DFT results

Calculations on an O atom (bonded to 2 In and 1 Ga; 3.28 Å from the defect) at interstitial H (charge +1; as a hydroxyl; nearest metals Zn at 2.5 Å, In at 2.5 Å, Zn at 2.7 Å, In at 2.8 Å and Ga at 3.5 Å) in amorphous mixed oxide of indium, gallium and zinc in the atomic proportions 3:1:2 with HSE06 on r2SCAN geometries (remark: such values missed their lab check; a learned potential made the glass; includes a lasting rearrangement of the glass) yield a ¹⁷O quadrupole coupling constant (C_Q) of 5.77 MHz.

With r2SCAN meta-GGA, we obtain for a manganese substitutional on aluminum (Mn_Al) in cubic AlRu (Pm3̄m) (remark: not checked against measurements) a solution energy of Mn relative to bulk Mn and bulk Al of 0.86 eV.

Calculations on randomly placed interstitial N atoms in cubic Ta (Im3̄m) (concentration of 3.0 per 100 host sites) with DFT (PBEsol) yield a typical N–N nearest-neighbor distance of 5.03 angstrom, a typical dNN(N→Ta) of 2.02 angstrom and a typical Ta–Ta nearest-neighbor distance of 2.80 angstrom.

Calculations on a Zn atom (bonded to 4 O; 3.44 Å from the defect) at interstitial H (charge -1; as H on metal; nearest metals Zn at 1.6 Å, Zn at 1.7 Å, Zn at 2.7 Å, Zn at 2.7 Å and Zn at 2.8 Å) in amorphous oxide of In and Zn in the atomic ratio 1:5 with r2SCAN meta-GGA (remark: not checked against measurements; a learned potential made the glass; usually not the lowest form at this charge; without the cell's charged background, about 0.2 eV higher per unit of positive charge; with the core hole its sign may differ) yield an initial-state zinc 1s core-electron binding energy minus its mean value in the film without defects of 0.14 eV and a Zn 1s binding energy shift without final-state effects, relative to the same atom in the absence of the defect of 0.07 eV.

With ωB97X-D3(BJ), we obtain for gaseous WF5(SH)⁺ (doublet, cation of: pentafluoro(sulfanyl)tungsten) a zero-point energy EZP of 0.578 eV and a highest vibrational frequency in the harmonic approximation of 2696 cm^-1.

Calculations on an O atom (bonded to 2 H) of gaseous water (H2O) (free molecule) with r2SCAN on r2SCAN+rVV10 geometries yield a ground-state partial charge on O from Bader analysis of -1.23 e and an atoms-in-molecules (AIM) charge on O with the core vacancy present and its charge counted of -0.86 e.

Calculations on an ordered monolayer of the carboxylic acid C13H26O2 (R-COOH → RCOO* + ½ H2, R = dodecyl) on bare Cu(100) (5.26 molecules per nm², 2 per cell) with BEEF-vdW on rev-vdW-DF2 geometries (remark: not checked against measurements) yield a reaction energy per molecule relative to the uncoated surface and gas-phase molecules (negative = favorable) of -1.29 eV and a work function of the bare surface of 4.74 eV.

With HSE06+D3(BJ)//r2SCAN+rVV10, we obtain for a 2-atom W cluster on bare Si(100), with buckled dimers (p(2×2)) (lowest form found, unreacted with the surface) (remark: the same calculation in r2SCAN+rVV10 missed its lab check; may include a change of the surface itself; rests on an intact structure that is metastable against reacting with the surface; the program warned about an electronic state) an energy gain per atom on clustering of isolated adatoms (positive if clustering is favourable) of 0.54 eV, an E_(N−1) + E1 − EN (adsorbed clusters and isolated adatom) of 1.07 eV and a mean adsorption energy per atom relative to free atoms (positive = exothermic) of 5.89 eV.

Calculations on a free-standing 0.78 nm thick (001) film of tetragonal MoSi₂ (I4/mmm) (6 atomic layers, Si termination top and bottom, bulk-truncated d12(Si–Mo) = 1.29 Å, ordered H adatoms (9.7 nm⁻²) on the top face only) with RPBE on rescaled r2SCAN geometries yield a Fermi-level DOS normalized per conductor atom of 0.789 states/(eV atom).

Calculations on Ru(acac)2 adsorbed on Ru/Si-terminated CsCl-type RuSi(110) (acac: acetylacetonate) with r2SCAN+rVV10//rev-vdW-DF2 (remark: the same calculation in rev-vdW-DF2 missed its lab check) yield an E_form using solid Ru and CH₄, H₂O and H₂ gases as references of 10.84 eV.

With r2SCAN-D4//ωB97X-D3(BJ), we obtain for the gas-phase ion-pair formation e⁻ + MoF2Cl2 → MoFCl2⁺ + F⁻ + e⁻ (remark: not checked against measurements) a thermodynamic threshold energy at 0 K of 10.42 eV.

With ωB97M-V//ωB97X-D3(BJ), we obtain for the gas-phase dissociation CuH2 → CuH + H (remark: not checked against measurements; the double hybrid and the other functionals disagree) an energy required to break the bond at T = 0 K of 1.31 eV.

With HSE06-D3(BJ)//r2SCAN+rVV10, we obtain for the reaction Sc(CH3)2* + F* + CH4(g) → Sc(CH3)3* + HF(g) at a top Sc atom (originally bonded to 5 F) on fivefold site on the (100) surface of ScF₃ (1.62 nm² slab cell) (remark: not checked against measurements) a reaction energy of the ligand uptake step of 2.76 eV.

With RPBE//rev-vdW-DF2, we obtain for the reaction HI* + O* → OH* + I* on Al-terminated γ-TiAl(110) an Ea relative to separately adsorbed reactants of 0.16 eV.

With transition-state theory on optB88-vdW//r2SCAN+rVV10, we obtain for the reaction MoO2Cl2 → MoO2Cl* + Cl* at a full inhibitor layer of diethyl sulfide (bound by Et2S → C2H5S* + C2H5*; 2.2 per nm²), less one molecule per cell, on bare (100) face of TiN (in-plane cell area 1.78 nm², pressure of the gas 10 Pa) (remark: not checked against measurements; from a constrained structure, not a true saddle; the product can fall back, so it assumes a further step that takes 1 s; with estimated vibrations) a log10 of the net rate per site in s⁻¹ at 250 °C, for this reaction in the absence of competing ones of -4.5, a log10 of the net rate per site in s⁻¹ at 400 °C, for this reaction in the absence of competing ones of -3.3 and a log10 of the net rate per site in s⁻¹ at 550 °C, for this reaction in the absence of competing ones of -2.5.

Calculations on the surface reaction Al(CH₃CH(CH₂)CH₃)3Cl(ads) → Al(CH₃CH(CH₂)CH₃)2Cl(ads) + CH₃CH(CH₂)CH₃(ads) on IrAl(110) with mixed Al/Ir termination with r2SCAN+rVV10//rev-vdW-DF2 (remark: the same calculation in rev-vdW-DF2 missed its lab check; a bond is so stretched that an adsorbate may be little more than its pieces; the path may not begin at the reactant's pose; DFT didn't follow the whole path) yield an ETS − EIS, with the adsorbed reactant as initial state of 0.16 eV.